{"formula": "IrPr2RuSi2", "sg": "P-4m2, tetragonal", "xc": "r2SCAN meta-GGA", "remark": "4f moments left out", "magnetic moment [μB/atom]": 0.0}